Simulation summary

Calculations on LuCl2Br (C2/m) with SCAN yield a calculated Eg of 4.76 eV.

With r²SCAN+rVV10, we obtain for the (110) surface of Ti3Ni5 (P4/mmm) (4.3 Å film) a calculated Eg of 0.00 eV.

Calculations on a two-dimensional (2D) nanosheet of zirconium telluride (ZrTe) (#129) (1L) with rVV10 yield a calculated Eg of 0.00 eV.

Calculations on the (100) surface of TaAl (I41/amd) (9.8 Å film) with optB88-vdW yield a calculated Eg of 0.00 eV. When bulk TaAl (phase not stated) is measured, the band gap is 0 eV (metallic, no gap).